Ca(PF$_{6}$)F (P$\bar{1}$, #2), absolute temperature 300 K / r2SCAN / κ$_{ph}$: 1.8 W/mK / k$_{L}$ (no isotope scattering): 1.8 W/mK / lattice thermal conductivity at a grain size of 100 nm: 1.6 W/mK / lattice thermal diffusivity α$_{L}$: 0.70 mm²/s / specific-heat-weighted anharmonic phonon linewidth in percent of frequency: 2.8
Y$_{3}$VO$_{5}$(OH)$_{3}$ (P2$_{1}$/m, #11), absolute temperature 300 K / r2SCAN+U / κ$_{ph}$: 3.9 W/mK / k$_{L}$ (no isotope scattering): 3.9 W/mK / lattice thermal conductivity at a grain size of 100 nm: 2.8 W/mK / lattice thermal diffusivity α$_{L}$: 1.5 mm²/s / specific-heat-weighted anharmonic phonon linewidth in percent of frequency: 2.7
Sm$_{2}$Co(SO$_{4}$)$_{2}$(TeO$_{3}$)$_{2}$ (P$\bar{1}$, #2), absolute temperature 300 K / r2SCAN+U / lattice thermal conductivity κ$_{L}$ in the a direction: 2.9 W/mK / b-axis lattice thermal conductivity: 2.0 W/mK / κ$_{lat}$ (c axis): 1.9 W/mK
NZP-type CaHf$_{4}$(PO$_{4}$)$_{6}$, absolute temperature 300 K / r2SCAN / κ$_{lat}$ (c axis): 1.2 W/mK
lithium nitrate (R-3c, No. 167), at 300 kelvin / r2SCAN / κ$_{ph}$: 3.0 W/mK / k$_{L}$ (no isotope scattering): 3.0 W/mK / lattice thermal conductivity at a grain size of 100 nm: 2.8 W/mK / lattice thermal diffusivity α$_{L}$: 1.1 mm²/s / specific-heat-weighted anharmonic phonon linewidth in percent of frequency: 4.0; vs experiment: thermal conductivity = 1.37 W/(m K) (solid)
strontium vanadium oxide (Sr$_{2}$V$_{2}$O$_{7}$) (C2/m, #12), absolute temperature 300 K / r2SCAN / lattice thermal conductivity κ$_{L}$ in the a direction: 4.0 W/mK / b-axis lattice thermal conductivity: 2.1 W/mK / κ$_{lat}$ (c axis): 2.5 W/mK
Be$_{2}$(BO$_{3}$)F (R$\bar{3}$c, #167), absolute temperature 300 K / r2SCAN / lattice thermal conductivity κ$_{L}$ in the a direction: 14 W/mK / b-axis lattice thermal conductivity: 14 W/mK / κ$_{lat}$ (c axis): 12 W/mK
NaZr2(AsO4)3 (R-3c), at 300 K / r2SCAN / κ$_{lat}$ (c axis): 1.5 W/mK
calcium oxide (CaO$_{3}$) (Aea2, #41), absolute temperature 300 K / r2SCAN / lattice thermal conductivity κ$_{L}$ in the a direction: 3.9 W/mK / b-axis lattice thermal conductivity: 4.2 W/mK / κ$_{lat}$ (c axis): 3.4 W/mK
YBO2Te (Cmc21), at 300 K / r2SCAN / κ$_{ph}$: 6.6 W/mK / k$_{L}$ (no isotope scattering): 6.7 W/mK / lattice thermal conductivity at a grain size of 100 nm: 4.8 W/mK / lattice thermal diffusivity α$_{L}$: 4.8 mm²/s / specific-heat-weighted anharmonic phonon linewidth in percent of frequency: 1.5
AgScP$_{2}$O$_{7}$ (C2, #5), absolute temperature 300 K / r2SCAN / b-axis lattice thermal conductivity: 1.7 W/mK / κ$_{lat}$ (c axis): 2.9 W/mK
ZrNb(PO$_{4}$)$_{3}$ (R3c, #161), absolute temperature 300 K / r2SCAN / κ$_{ph}$: 1.6 W/mK / k$_{L}$ (no isotope scattering): 1.6 W/mK / lattice thermal conductivity at a grain size of 100 nm: 1.5 W/mK / lattice thermal diffusivity α$_{L}$: 0.89 mm²/s / specific-heat-weighted anharmonic phonon linewidth in percent of frequency: 3.5
Mg$_{3}$Al$_{2}$Si$_{3}$O$_{12}$ (Ia$\bar{3}$d, #230), absolute temperature 300 K / r2SCAN / κ$_{ph}$: 3.3 W/mK / k$_{L}$ (no isotope scattering): 3.3 W/mK / lattice thermal conductivity at a grain size of 100 nm: 3.0 W/mK / lattice thermal diffusivity α$_{L}$: 1.1 mm²/s / specific-heat-weighted anharmonic phonon linewidth in percent of frequency: 3.8; vs experiment: thermal conductivity = 3.18 W/(m K) (garnet (pyrope), polycrystal, 298 K)
Fe$_{2}$P$_{2}$O$_{7}$ (P2$_{1}$/c, #14), absolute temperature 300 K / r2SCAN+U / κ$_{lat}$ (c axis): 1.6 W/mK
CsCa(CO$_{3}$)F (P$\bar{6}$2m, #189), absolute temperature 300 K / r2SCAN / κ$_{ph}$: 1.9 W/mK / k$_{L}$ (no isotope scattering): 2.0 W/mK / lattice thermal conductivity at a grain size of 100 nm: 1.7 W/mK / specific-heat-weighted anharmonic phonon linewidth in percent of frequency: 2.7
CsFeMo2O8 (P-3), at 300 K / r2SCAN+U / lattice thermal conductivity κ$_{L}$ in the a direction: 1.8 W/mK / b-axis lattice thermal conductivity: 1.8 W/mK / κ$_{lat}$ (c axis): 0.54 W/mK
Ba(SCN)Cl (P21/m), at 300 K / r2SCAN / b-axis lattice thermal conductivity: 1.7 W/mK / κ$_{lat}$ (c axis): 0.97 W/mK
manganese hexacyanoosmate(II) (P-31m, No. 162), at 300 kelvin / r2SCAN / lattice thermal conductivity κ$_{L}$ in the a direction: 3.1 W/mK / b-axis lattice thermal conductivity: 3.1 W/mK / κ$_{lat}$ (c axis): 4.2 W/mK
copper chromium fluoride (CuCrF$_{6}$) (R$\bar{3}$, #148), absolute temperature 300 K / r2SCAN+U / κ$_{ph}$: 14 W/mK / k$_{L}$ (no isotope scattering): 14 W/mK / lattice thermal conductivity at a grain size of 100 nm: 9.7 W/mK / lattice thermal diffusivity α$_{L}$: 4.4 mm²/s / constant-volume volumetric heat capacity ρc_v: 3.05 MJ/(m³ K) / specific-heat-weighted anharmonic phonon linewidth in percent of frequency: 1.8
potassium yttrium beryllium fluoride (KYBeF$_{6}$) (P2$_{1}$/m, #11), absolute temperature 300 K / r2SCAN / κ$_{ph}$: 1.4 W/mK / k$_{L}$ (no isotope scattering): 1.4 W/mK / lattice thermal diffusivity α$_{L}$: 0.55 mm²/s / specific-heat-weighted anharmonic phonon linewidth in percent of frequency: 5.4
GaAsO4 (C2221), at 600 K / r2SCAN / κ$_{ph}$: 3.3 W/mK / k$_{L}$ (no isotope scattering): 3.3 W/mK / lattice thermal conductivity at a grain size of 100 nm: 2.6 W/mK / lattice thermal diffusivity α$_{L}$: 1.3 mm²/s / specific-heat-weighted anharmonic phonon linewidth in percent of frequency: 3.6
Cs$_{3}$(B$_{12}$H$_{12}$)I (R$\bar{3}$m, #166), absolute temperature 300 K / r2SCAN / κ$_{ph}$: 0.36 W/mK / k$_{L}$ (no isotope scattering): 0.36 W/mK / lattice thermal conductivity at a grain size of 100 nm: 0.35 W/mK / lattice thermal diffusivity α$_{L}$: 0.29 mm²/s
ScP$_{3}$O$_{9}$ (Cc, #9), absolute temperature 300 K / r2SCAN / lattice thermal conductivity κ$_{L}$ in the a direction: 2.4 W/mK / b-axis lattice thermal conductivity: 2.1 W/mK / κ$_{lat}$ (c axis): 2.3 W/mK
C2HN3 (Cmc21), at 600 K / r2SCAN / κ$_{lat}$ (c axis): 61 W/mK
Bi2Ge3O9 (P63/m), at 300 K / r2SCAN / lattice thermal conductivity κ$_{L}$ in the a direction: 1.2 W/mK / b-axis lattice thermal conductivity: 1.2 W/mK / κ$_{lat}$ (c axis): 1.1 W/mK
AlTa3(PO4)6 (R3), at 300 K / r2SCAN / lattice thermal conductivity κ$_{L}$ in the a direction: 1.8 W/mK / b-axis lattice thermal conductivity: 1.8 W/mK / κ$_{lat}$ (c axis): 1.3 W/mK
RbZn2(BO3)Br2 (R32), at 300 K / r2SCAN / κ$_{ph}$: 1.1 W/mK / k$_{L}$ (no isotope scattering): 1.1 W/mK / lattice thermal conductivity at a grain size of 100 nm: 0.99 W/mK / lattice thermal diffusivity α$_{L}$: 0.79 mm²/s / specific-heat-weighted anharmonic phonon linewidth in percent of frequency: 3.6
eitelite Na$_{2}$Mg(CO$_{3}$)$_{2}$, absolute temperature 300 K / r2SCAN / κ$_{ph}$: 3.7 W/mK / k$_{L}$ (no isotope scattering): 3.7 W/mK / lattice thermal conductivity at a grain size of 100 nm: 3.2 W/mK / lattice thermal diffusivity α$_{L}$: 1.4 mm²/s / specific-heat-weighted anharmonic phonon linewidth in percent of frequency: 3.1
pauflerite (VO(SO$_{4}$)), absolute temperature 600 K / r2SCAN+U / lattice thermal conductivity κ$_{L}$ in the a direction: 2.8 W/mK / b-axis lattice thermal conductivity: 3.2 W/mK / κ$_{lat}$ (c axis): 1.6 W/mK
calcium yttrium molybdenum oxide (CaYMo$_{2}$O$_{8}$) (I$\bar{4}$, #82), absolute temperature 300 K / r2SCAN+U / κ$_{ph}$: 3.0 W/mK / k$_{L}$ (no isotope scattering): 3.0 W/mK / lattice thermal conductivity at a grain size of 100 nm: 2.5 W/mK / lattice thermal diffusivity α$_{L}$: 1.2 mm²/s / constant-volume volumetric heat capacity ρc_v: 2.49 MJ/(m³ K) / specific-heat-weighted anharmonic phonon linewidth in percent of frequency: 3.1
BaCa(CO3)2 (P321), at 300 K / r2SCAN / lattice thermal conductivity κ$_{L}$ in the a direction: 1.6 W/mK / b-axis lattice thermal conductivity: 1.6 W/mK
Mg$_{4}$P$_{6}$ON$_{12}$ (I$\bar{4}$3m, #217), absolute temperature 600 K / r2SCAN / κ$_{ph}$: 17 W/mK / lattice thermal conductivity at a grain size of 100 nm: 8.9 W/mK / lattice thermal diffusivity α$_{L}$: 5.7 mm²/s